tetragonal Ti4Ag3 (space group I4/mmm, No. 139), (110) surface plane, 10.2 Å thick film by DFT-PBEsol → surface energy 1.94 J/m2
MgCd3SSe3 (space group Cm), (010) surface, 4.2 Å film by HSEsol (remark: doubtful: it includes the strain energy of another functional's geometry) → surface energy 0.33 J/m2